Compound, Space group, Method, Result
hexagonal ZrN (zirconium nitride), P-62m, DFT (PBEsol), softest optical mode frequency at q = 0 (negative if unstable) 143.9 1/cm
WRuIrRh, Pmmm, DFT (PBEsol), E_f -0.24 eV atom⁻¹